DFT results

formula  symmetry  case  functional  remark  result
Si2N2O  Cmc21  Co on Si's site, net spin 4 μB at charge -1 and 3 μB at charge -2  r²SCAN  this method missed its lab check  ε(-2/-1) − E_v 3.19 eV; E_c − ε(-2/-1) 2.44 eV
2H-MoSe2  P63/mmc  Er on Mo's site  r²SCAN+rVV10 with HSE06 band edges  the carriers may be the host's own; this method missed its lab check; 4f levels left out  ε(-1/0) − E_v 0.34 eV; E_c − ε(-1/0) 1.06 eV; ε(-2/-1) − E_v 0.77 eV; E_c − ε(-2/-1) 0.62 eV